Simulation summary

[BSE on r2SCAN] RhSi4O8N2Br [P2_1/m], element: N: redshift of the first nitrogen K-edge peak from the conduction band onset by the Bethe-Salpeter equation = 2.5 eV, N K-edge linear dichroism = 16.40 Mb
[BSE on r2SCAN] LiBe5NOF12 [Cm], element: N: redshift of the first nitrogen K-edge peak from the conduction band onset by the Bethe-Salpeter equation = 10 eV, N K-edge linear dichroism = 16.63 Mb